DFT results

SiMe3Cl adsorbed on α-cristobalite SiO2(101) with 4.9 Cl per nm², coverage 0.61 per nm², intact / r2SCAN+rVV10 / closest nonbonded Cl···Cl contact between adsorbate and surface 3.50 Å